Simulation summary

compound & case & theory & remark & result \\
\hline
bare Ru(0001) & reaction RuO4 → RuO3* + O* at a full inhibitor layer of butyl(dimethylamino)dimethylsilane (bound by SiMe2(nBu)(NMe2) → SiC8H20N* + ½ H2; 1.9 per nm²), 1.57 nm² cell, gas at 10 Pa & transition-state theory on rev-vdW-DF2//r2SCAN+rVV10 & not checked against measurements; an unconfirmed saddle; the inhibitors move aside, over an unknown barrier; with estimated vibrations & log10 of the reverse rate constant in s⁻¹ at 250 °C 9.9; lg of the reactive collision probability at the surface at 250 °C 0.0 \\
clean Mo(110) surface & reaction Mo(PhEt)2 → C16H19Mo* + H* (by C-H scission; Mo(PhEt)2 = bis(ethylbenzene)molybdenum) at a full inhibitor layer of acetic acid (bound by AcOH → C2H3O* + O* + ½ H2; 3.9 per nm²), less one molecule per cell,, 10 Pa gas pressure, 1.54 nm² cell & transition-state theory on rev-vdW-DF2//r2SCAN+rVV10 & not checked against measurements; an unconfirmed saddle; the inhibitors move aside, over an unknown barrier; with estimated vibrations & log10 of the reverse rate constant in s⁻¹ at 250 °C 8.3; lg of the reactive collision probability at the surface at 250 °C 0.0 \\
clean W(110) surface & reaction W(CO)6 → W(CO)5* + CO*, 10 Pa gas pressure, 1.13 nm² cell & transition-state theory on optB88-vdW//r2SCAN+rVV10 & r2SCAN+rVV10 missed its lab check on sticking probabilities; a lower path may exist; other bonds change too & log10 of the reverse rate constant in s⁻¹ at 250 °C 5.8; lg of the reactive collision probability at the surface at 250 °C 0.0 \\
a-HfO2 (6.7 OH/nm²) & reaction [C5H7O2]* + HfCp2Me2 → Me* + [C5H7O2]Hf(C5H5)2Me* (HfCp2Me2 = bis(cyclopentadienyl)dimethylhafnium) at a full inhibitor layer of acetylacetone (enol) (bound by Hacac + OH* → C5H7O2* + H2O; 3.3 per nm²), 10 Pa gas pressure, 1.19 nm² cell & transition-state theory on ωB97M-V//r2SCAN+rVV10 & not checked against measurements; a higher saddle may lie on the way; a product has no bond to the surface, and might desorb; an unconfirmed saddle; one patch of a glass that a learned potential made; with estimated vibrations & log10 of the reverse rate constant in s⁻¹ at 250 °C 0.4 \\
bare TiN(100) & reaction RuO4 → RuO3* + O* at a full inhibitor layer of acetylacetone (enol) (bound by Hacac → C5H7O2* + ½ H2; 3.4 per nm²), 1.78 nm² cell, gas at 10 Pa & transition-state theory on optB88-vdW//r2SCAN+rVV10 & not checked against measurements; each molecule is taken to wait as the bound ion; from a constrained structure, not a true saddle; the rate leaves out the wait in a deeper state, so may be far too fast; the top may be a constrained point on the way into the layer; with estimated vibrations & log10 of the reverse rate constant in s⁻¹ at 250 °C -8.4; lg of the reactive collision probability at the surface at 250 °C -0.2 \\